Computed values

We ran GGA-PBE on CoRuAl2 (Fm-3m) and found that its isotropic Poisson ratio (VRH) is 0.255, its polycrystalline longitudinal sound velocity is 6.954 km s⁻¹, its transverse sound velocity vt of the polycrystalline aggregate is 3.990 km s⁻¹ and its Debye temperature derived from elastic moduli is 566.4 K. When ScB4N5 (R3m) is calculated with MACE-MPA-0 (machine-learned potential), the atomic volume is 7.4 Å3/atom. When In2GaPAs2 (P3m1) (under uniaxial strain of +3% in the [0001] direction, other dimensions fixed) is calculated with GGA-PBEsol (remark: without LO-TO splitting), the highest Γ-point phonon frequency is 298 1/cm. We ran WC on the indium aluminum oxide InAlO3 (C2/m) (remark: doubtful: it includes the strain energy of another functional's geometry) and found that its E_f is -2.30 eV per atom. We ran GGA-PBEsol on silica (SiO2) (C2221) and found that its E_f is -2.88 eV per atom. Experimentally, SiO2 (phase not stated) has a formation enthalpy of -217.5 kcal/mol (298 K, rotating bomb calorimetry). When zinc-blende germanium carbide (uniaxial strain ∥ [111]: +3.6%) is calculated with PET-OMAD-S (machine-learned potential), the atomic volume is 12.2 Å3/atom. We ran GGA-PBEsol on Al6P5N (P31m) ((0001)-plane biaxial strain: +1.2%) and found that its atomic volume is 18.6 Å3/atom. We ran GGA-PBE on the cerium silver copper germanide CeAgCuGe2 (I-4m2) (+1% biaxial strain parallel to (001), zero out-of-plane strain) and found that its calculated band gap is 0.00 eV.